Calculations on a 6-atom Mn nanocluster on Ru(0001) with O occupying 25% of the hcp hollows in a (2×2) superstructure (energetically preferred 3D or upright adsorption geometry) with r²SCAN+rVV10 (remark: the slab's magnetism may be an artefact) yield a minimum intra-cluster Mn-Mn bond length of 2.46 Å, a min. distance to a surface oxygen atom of 1.91 Å, a total Bader charge of the cluster of 2.63 e, a Hirshfeld-partitioned net spin moment on the supported cluster of 9.8 μ_B and an adhesion energy from a single-point free-cluster reference at the supported geometry (positive if bound) of 12.67 eV.